Relaxed structures from a DFT study of Ga on Al's site at the perfect basal screw dislocation in AlN (P63mc)

They can include metastable forms and reference structures, such as a clean host or a free molecule. Learned potentials proposed many of the starting structures, and made any amorphous part.

The defect in the dipole's cell (Al287GaN288, charge +2), relaxed in r2SCAN:
576
Lattice="16.2484 -14.9327 1.5532 16.1962 14.9327 -1.5536 0 0 12.4276" pbc="T T T"
N 22.729 7.171 -0.651
Al 10.133 7.763 -0.606
Al 20.932 7.766 -0.478
N 20.938 9.665 -0.457
Al 11.937 10.238 -0.458
N 20.933 4.701 -0.372
Al 11.946 5.282 -0.391
N 11.928 7.178 -0.445
N 17.328 7.178 -0.369
Al 15.534 7.765 -0.364
N 15.534 9.66 -0.365
Al 17.329 10.251 -0.359
N 15.54 4.687 -0.283
Al 17.332 5.283 -0.293
N 17.324 12.147 -0.29
Al 15.533 12.736 -0.267
N 11.931 2.188 -0.164
Al 20.902 2.805 -0.222
N 17.32 2.195 -0.118
Al 15.533 2.79 -0.131
N 15.557 -0.298 0.122
Al 17.342 0.297 0.097
N 20.938 -0.306 0.178
Al 11.962 0.287 0.164
Al 22.693 0.321 0.241
N 3.777 2.197 0.182
Al 29.067 2.794 0.181
N 17.35 -2.785 0.291
Al 15.559 -2.197 0.269
N 25.402 2.18 0.329
N 11.96 -2.795 0.363
Al 20.949 -2.205 0.381
N 10.198 -0.306 0.356
Al 10.175 -2.198 0.511
Al 7.438 2.787 0.506
N 10.161 -5.266 0.631
Al 22.753 -4.68 0.619
N 22.742 -2.779 0.587
N 7.442 4.682 0.578
Al 25.446 5.277 0.61
N 26.384 -5.269 0.922
Al 6.532 -4.674 0.933
Al 9.225 5.273 0.945
N 9.216 7.173 0.931
Al 23.642 7.765 0.877
N 6.521 -2.772 0.963
Al 26.399 -2.214 1.033
Al 23.66 2.786 1.048
N 23.664 4.682 0.978
N 20.025 7.183 1.092
Al 12.839 7.763 1.117
N 12.839 9.657 1.104
Al 20.025 10.25 1.113
N 28.186 -2.801 1.19
Al 4.727 -2.203 1.172
N 26.436 -0.323 1.153
N 9.181 2.179 1.229
N 12.848 4.686 1.189
Al 20.023 5.29 1.182
N 14.632 7.175 1.19
Al 18.228 7.768 1.176
N 18.231 9.663 1.186
Al 14.635 10.247 1.189
Al 6.476 0.319 1.301
N 18.234 4.693 1.268
Al 14.642 5.28 1.255
N 14.631 12.144 1.27
Al 18.225 12.736 1.272
N 4.719 -0.304 1.373
N 31.779 -0.298 1.434
Al 28.189 0.287 1.385
N 14.629 2.193 1.439
N 20.002 2.196 1.374
Al 12.846 2.793 1.375
Al 18.218 2.794 1.411
Al 1.12 0.298 1.459
N 14.654 -12.739 1.67
Al 18.242 -12.137 1.698
N 12.873 -0.303 1.732
N 18.248 -0.298 1.675
Al 14.655 0.293 1.658
Al 20.028 0.304 1.687
N 28.15 2.187 1.72
N 18.258 -10.239 1.841
N 14.658 -2.789 1.839
Al 18.251 -2.198 1.836
Al 4.68 2.804 1.777
N 12.873 -10.245 1.92
Al 14.668 -9.652 1.854
Al 20.048 -9.643 1.926
N 14.657 -7.756 1.919
Al 18.254 -7.165 1.932
N 18.257 -5.27 1.922
Al 14.661 -4.685 1.92
N 20.043 -2.787 1.935
Al 12.869 -2.2 1.888
N 23.686 -0.311 1.926
Al 9.217 0.266 1.907
N 6.44 2.175 1.93
Al 26.384 2.803 1.89
N 20.05 -7.75 2.016
Al 12.865 -7.167 1.992
N 12.865 -5.273 2.005
Al 20.051 -4.684 1.994
N 9.235 -2.773 2.108
N 26.379 4.687 2.116
Al 6.505 5.269 2.119
N 9.241 -7.758 2.177
Al 23.669 -7.17 2.231
N 23.676 -5.265 2.199
Al 9.246 -4.679 2.199
Al 23.671 -2.205 2.153
N 7.453 -5.263 2.462
Al 25.469 -4.682 2.461
N 25.46 -2.775 2.55
Al 7.449 -2.192 2.505
N 10.156 4.68 2.545
Al 22.727 5.273 2.543
N 22.729 7.172 2.455
Al 10.133 7.763 2.501
Al 20.932 7.767 2.629
N 20.938 9.665 2.649
Al 11.935 10.241 2.65
N 3.821 -2.786 2.725
N 7.499 -0.291 2.713
Ga 25.443 0.277 2.745
N 22.67 2.171 2.734
N 20.935 4.7 2.735
Al 11.946 5.282 2.716
N 11.927 7.178 2.662
N 17.328 7.178 2.738
Al 15.534 7.766 2.743
N 15.534 9.66 2.741
Al 17.329 10.251 2.748
Al 29.09 -2.201 2.773
Al 10.162 2.797 2.772
N 15.54 4.687 2.824
Al 17.332 5.283 2.813
N 17.324 12.147 2.817
Al 15.533 12.736 2.84
N 29.09 -0.302 2.93
N 11.931 2.188 2.943
Al 20.907 2.801 2.885
N 2.025 -0.298 2.987
Al 3.804 0.306 2.974
Al 30.876 0.293 3.004
N 17.32 2.195 2.988
Al 15.533 2.79 2.975
N 17.344 -12.737 3.227
Al 15.558 -12.142 3.24
N 15.557 -0.298 3.229
Al 17.342 0.297 3.203
N 20.94 -0.305 3.29
Al 11.962 0.287 3.271
N 3.777 2.197 3.288
Al 29.067 2.796 3.288
N 15.565 -10.245 3.392
Al 17.357 -9.649 3.402
N 17.35 -2.785 3.398
Al 15.559 -2.197 3.375
Al 22.702 0.315 3.361
N 20.959 -10.231 3.48
Al 11.973 -9.646 3.5
N 17.354 -7.754 3.477
Al 15.56 -7.166 3.472
N 15.56 -5.272 3.474
Al 17.354 -4.682 3.467
N 11.96 -2.795 3.47
Al 20.949 -2.203 3.489
N 10.198 -0.306 3.463
N 25.408 2.234 3.452
N 11.954 -7.751 3.553
Al 20.958 -7.168 3.586
N 20.964 -5.269 3.565
Al 11.96 -4.691 3.565
Al 10.175 -2.198 3.618
Al 7.438 2.786 3.612
Al 10.158 -7.168 3.715
N 10.161 -5.267 3.738
Al 22.754 -4.677 3.729
N 22.744 -2.775 3.699
N 7.442 4.681 3.684
Al 25.447 5.272 3.719
N 22.755 -7.763 3.759
N 26.384 -5.268 4.031
Al 6.532 -4.675 4.04
N 9.216 7.172 4.038
Al 23.643 7.764 3.985
N 6.521 -2.773 4.069
N 23.662 4.688 4.087
Al 9.225 5.273 4.052
Al 26.396 -2.201 4.15
Al 23.654 2.795 4.163
N 20.025 7.183 4.199
Al 12.839 7.764 4.223
N 12.839 9.658 4.21
Al 20.025 10.25 4.22
N 28.181 -2.795 4.299
Al 4.727 -2.203 4.279
N 26.431 -0.309 4.346
N 9.181 2.179 4.336
N 12.848 4.686 4.296
Al 20.023 5.289 4.288
N 14.632 7.176 4.297
Al 18.228 7.768 4.283
N 18.231 9.663 4.293
Al 14.635 10.247 4.295
Al 6.476 0.319 4.408
N 18.233 4.693 4.375
Al 14.642 5.28 4.361
N 14.632 12.143 4.377
Al 18.225 12.736 4.379
N 4.719 -0.304 4.479
N 31.778 -0.298 4.54
Al 28.194 0.295 4.505
N 14.629 2.193 4.546
N 20.001 2.197 4.48
Al 12.846 2.793 4.482
Al 18.217 2.795 4.518
Al 1.12 0.298 4.565
N 14.653 -12.739 4.777
Al 18.242 -12.137 4.804
N 12.873 -0.303 4.839
N 18.246 -0.298 4.782
Al 14.654 0.293 4.764
Al 20.026 0.306 4.794
N 28.157 2.193 4.831
N 18.258 -10.239 4.947
N 14.658 -2.789 4.945
Al 18.251 -2.197 4.943
Al 4.68 2.804 4.883
N 12.873 -10.244 5.027
Al 14.668 -9.651 4.961
Al 20.048 -9.643 5.033
N 14.657 -7.756 5.025
Al 18.254 -7.165 5.039
N 18.257 -5.27 5.029
Al 14.661 -4.685 5.027
N 20.043 -2.787 5.042
Al 12.869 -2.2 4.995
Al 9.217 0.266 5.014
N 6.44 2.174 5.037
Al 26.39 2.806 5.015
N 20.05 -7.75 5.123
Al 12.865 -7.167 5.099
N 12.864 -5.273 5.112
Al 20.05 -4.684 5.101
N 23.717 -0.291 5.059
N 9.235 -2.773 5.215
N 26.379 4.687 5.231
Al 6.504 5.269 5.226
N 9.242 -7.76 5.285
Al 23.668 -7.171 5.338
N 23.676 -5.266 5.306
Al 9.246 -4.679 5.306
Al 23.67 -2.192 5.264
N 7.454 -5.264 5.569
Al 25.468 -4.682 5.569
Al 7.449 -2.192 5.612
N 22.729 7.173 5.563
Al 10.133 7.763 5.608
N 25.455 -2.775 5.66
N 10.156 4.68 5.652
Al 22.726 5.274 5.652
Al 20.932 7.767 5.736
N 3.821 -2.786 5.832
N 7.499 -0.291 5.82
N 22.663 2.177 5.841
N 20.933 4.702 5.843
Al 11.946 5.282 5.822
N 11.928 7.178 5.769
N 17.328 7.178 5.845
Al 15.534 7.766 5.85
N 15.534 9.66 5.848
N 20.938 9.665 5.756
Al 11.935 10.241 5.756
Al 29.091 -2.2 5.881
Al 25.43 0.27 5.879
Al 10.162 2.797 5.879
N 15.539 4.687 5.931
Al 17.331 5.283 5.92
Al 17.329 10.251 5.855
N 17.325 12.147 5.924
Al 15.533 12.736 5.947
N 29.098 -0.303 6.041
N 11.931 2.188 6.05
Al 20.901 2.806 5.993
N 2.025 -0.298 6.093
Al 3.804 0.305 6.081
Al 30.879 0.294 6.113
N 17.319 2.196 6.095
Al 15.533 2.79 6.082
N 17.345 -12.737 6.334
Al 15.558 -12.142 6.347
N 15.557 -0.298 6.335
Al 17.342 0.298 6.31
N 20.938 -0.305 6.396
Al 11.962 0.287 6.378
N 3.777 2.197 6.395
Al 29.071 2.795 6.398
N 15.565 -10.245 6.499
Al 17.357 -9.649 6.509
N 17.35 -2.785 6.504
Al 15.559 -2.197 6.482
Al 22.693 0.32 6.469
N 20.959 -10.231 6.586
Al 11.973 -9.647 6.609
N 17.354 -7.754 6.584
Al 15.56 -7.166 6.579
N 15.56 -5.272 6.581
Al 17.354 -4.682 6.574
N 11.96 -2.795 6.577
Al 20.948 -2.204 6.596
N 10.198 -0.306 6.57
N 25.403 2.18 6.551
N 11.954 -7.752 6.661
Al 20.958 -7.168 6.693
N 20.964 -5.269 6.672
Al 11.96 -4.691 6.673
Al 10.175 -2.198 6.725
Al 7.438 2.786 6.719
Al 10.158 -7.168 6.822
N 10.161 -5.267 6.844
Al 22.754 -4.677 6.835
N 22.742 -2.775 6.805
N 7.442 4.681 6.791
Al 25.446 5.277 6.828
N 22.755 -7.764 6.866
N 26.384 -5.269 7.137
Al 6.532 -4.675 7.147
N 9.215 7.172 7.145
Al 23.642 7.766 7.092
N 6.521 -2.773 7.176
N 23.664 4.684 7.193
Al 9.225 5.273 7.159
Al 26.398 -2.199 7.256
Al 23.659 2.789 7.268
N 20.024 7.184 7.306
Al 12.839 7.764 7.33
N 12.839 9.658 7.316
Al 20.025 10.25 7.327
N 28.182 -2.796 7.405
Al 4.727 -2.203 7.386
N 26.421 -0.307 7.418
N 9.181 2.179 7.443
N 12.848 4.686 7.403
Al 20.022 5.291 7.396
N 14.632 7.176 7.404
Al 18.228 7.768 7.39
N 18.231 9.663 7.4
Al 14.635 10.247 7.402
Al 6.476 0.319 7.515
N 18.233 4.693 7.482
Al 14.642 5.28 7.468
N 14.633 12.143 7.483
Al 18.225 12.735 7.486
N 4.719 -0.304 7.586
N 31.781 -0.299 7.648
Al 28.185 0.288 7.608
N 19.999 2.197 7.588
Al 12.846 2.792 7.589
Al 18.216 2.796 7.625
Al 1.121 0.298 7.673
N 14.629 2.193 7.653
N 14.656 -12.739 7.885
Al 18.242 -12.137 7.911
N 12.873 -0.303 7.946
N 18.246 -0.298 7.889
Al 14.654 0.293 7.871
Al 20.024 0.306 7.901
N 28.152 2.19 7.935
Al 4.68 2.804 7.99
N 12.874 -10.244 8.135
N 18.258 -10.239 8.054
Al 14.669 -9.651 8.069
Al 20.048 -9.643 8.14
N 14.657 -7.756 8.132
Al 18.254 -7.165 8.146
N 18.256 -5.27 8.136
Al 14.661 -4.685 8.134
N 14.658 -2.789 8.052
N 20.042 -2.787 8.149
Al 12.869 -2.2 8.102
Al 18.25 -2.198 8.05
Al 9.217 0.266 8.121
N 6.441 2.174 8.144
Al 26.383 2.799 8.112
N 20.05 -7.75 8.23
Al 12.865 -7.167 8.207
N 12.864 -5.273 8.219
Al 20.05 -4.684 8.208
N 23.721 -0.291 8.157
N 9.235 -2.773 8.322
N 26.378 4.682 8.334
Al 6.504 5.269 8.333
N 9.241 -7.757 8.392
Al 23.668 -7.171 8.444
N 23.676 -5.266 8.412
Al 9.246 -4.679 8.413
Al 23.671 -2.194 8.368
N 7.453 -5.263 8.676
Al 25.468 -4.682 8.675
Al 7.449 -2.192 8.719
N 22.729 7.171 8.67
Al 10.133 7.762 8.714
N 25.457 -2.776 8.765
N 10.156 4.68 8.758
Al 22.726 5.272 8.758
Al 20.932 7.767 8.843
N 3.821 -2.786 8.939
N 7.499 -0.291 8.927
N 22.662 2.175 8.945
N 20.933 4.702 8.95
Al 11.946 5.282 8.929
N 11.928 7.178 8.876
N 20.938 9.665 8.863
Al 11.935 10.24 8.863
Al 29.092 -2.2 8.987
Al 25.439 0.266 8.97
Al 10.162 2.797 8.986
N 15.539 4.687 9.038
Al 17.331 5.284 9.027
N 17.328 7.178 8.952
Al 15.534 7.765 8.957
N 15.535 9.66 8.955
Al 17.329 10.251 8.962
N 17.325 12.147 9.031
N 29.097 -0.303 9.144
Al 20.902 2.805 9.099
Al 15.534 12.736 9.053
N 2.026 -0.298 9.2
Al 3.805 0.306 9.188
Al 30.878 0.293 9.219
N 11.931 2.188 9.157
N 17.319 2.195 9.202
Al 15.532 2.79 9.189
N 17.346 -12.737 9.441
N 15.556 -0.298 9.442
Al 17.341 0.297 9.417
Al 15.559 -12.142 9.455
N 20.94 -0.305 9.501
Al 11.962 0.287 9.485
N 3.777 2.197 9.502
Al 29.068 2.793 9.503
N 15.565 -10.245 9.606
Al 17.357 -9.649 9.616
N 17.35 -2.786 9.611
Al 15.558 -2.197 9.589
Al 22.697 0.32 9.57
N 20.959 -10.231 9.693
Al 11.971 -9.649 9.716
N 17.354 -7.754 9.691
Al 15.56 -7.166 9.686
N 15.56 -5.272 9.688
Al 17.354 -4.682 9.681
N 11.96 -2.795 9.684
Al 20.948 -2.204 9.702
N 10.198 -0.306 9.677
N 25.402 2.178 9.652
N 11.953 -7.753 9.768
Al 20.958 -7.168 9.8
N 20.963 -5.27 9.779
Al 11.96 -4.69 9.78
Al 10.175 -2.198 9.832
Al 7.438 2.786 9.827
Al 10.158 -7.167 9.929
Al 22.754 -4.677 9.941
N 22.742 -2.775 9.91
N 7.442 4.681 9.898
Al 25.447 5.276 9.933
N 22.755 -7.764 9.973
N 10.161 -5.266 9.952
N 26.384 -5.27 10.243
Al 23.642 7.765 10.199
Al 6.532 -4.674 10.254
N 6.521 -2.772 10.283
N 23.664 4.683 10.299
Al 9.225 5.273 10.266
N 9.216 7.172 10.252
Al 26.398 -2.201 10.36
Al 23.659 2.788 10.37
N 20.024 7.183 10.413
Al 12.84 7.763 10.437
N 12.84 9.656 10.423
Al 20.025 10.25 10.434
N 28.183 -2.797 10.512
Al 4.727 -2.203 10.493
N 26.421 -0.309 10.513
N 12.848 4.686 10.51
Al 20.022 5.29 10.503
N 14.632 7.175 10.511
Al 18.228 7.768 10.497
N 18.231 9.663 10.507
Al 14.636 10.246 10.509
Al 6.476 0.319 10.622
N 9.181 2.179 10.55
N 18.233 4.693 10.589
Al 14.642 5.28 10.575
N 14.634 12.142 10.59
Al 18.225 12.736 10.593
N 4.719 -0.304 10.694
Al 28.184 0.286 10.712
N 19.999 2.197 10.694
Al 12.846 2.793 10.696
Al 18.216 2.795 10.732
N 31.781 -0.299 10.753
Al 1.121 0.298 10.779
N 14.629 2.193 10.76
N 14.654 -12.739 10.991
Al 18.243 -12.137 11.018
N 18.246 -0.299 10.995
Al 14.654 0.293 10.979
Al 20.024 0.305 11.006
N 28.151 2.188 11.041
N 12.873 -0.303 11.053
Al 4.68 2.804 11.097
N 12.874 -10.245 11.242
N 18.259 -10.239 11.161
Al 14.668 -9.652 11.175
Al 20.048 -9.643 11.247
N 14.657 -7.756 11.239
N 18.256 -5.27 11.243
Al 14.661 -4.685 11.241
N 14.658 -2.789 11.159
Al 12.869 -2.2 11.209
Al 18.25 -2.198 11.156
Al 9.217 0.266 11.228
Al 26.382 2.8 11.215
N 20.05 -7.75 11.337
Al 12.865 -7.167 11.313
Al 18.254 -7.165 11.253
N 12.864 -5.273 11.326
Al 20.05 -4.685 11.315
N 20.042 -2.788 11.255
N 23.719 -0.292 11.259
N 6.44 2.175 11.251
N 9.235 -2.773 11.429
N 26.378 4.683 11.439
Al 6.505 5.269 11.44
N 9.241 -7.758 11.498
N 23.675 -5.268 11.518
Al 9.246 -4.679 11.52
Al 23.671 -2.195 11.474
Al 23.668 -7.172 11.55
N 7.453 -5.263 11.783
Al 25.467 -4.685 11.779
Al 7.449 -2.192 11.826
N 25.455 -2.781 11.868
N 10.156 4.681 11.866
Al 22.727 5.271 11.864
N 3.821 -2.786 12.046
N 7.499 -0.291 12.034
Al 29.094 -2.202 12.093
Al 25.436 0.27 12.058
N 22.662 2.175 12.051
Al 10.162 2.797 12.093
N 29.1 -0.305 12.248
N 2.025 -0.298 12.307
Al 3.804 0.306 12.295
Al 30.879 0.293 12.324
N 17.345 -12.737 12.548
Al 15.558 -12.142 12.561
N 15.565 -10.245 12.713
Al 17.357 -9.649 12.723
N 20.959 -10.231 12.8
Al 11.971 -9.648 12.822
N 17.354 -7.754 12.798
Al 15.56 -7.167 12.793
N 15.56 -5.272 12.795
Al 17.354 -4.682 12.788
N 11.953 -7.752 12.874
Al 20.957 -7.169 12.907
N 20.963 -5.271 12.886
Al 11.96 -4.69 12.886
Al 10.158 -7.167 13.035
N 22.755 -7.763 13.08
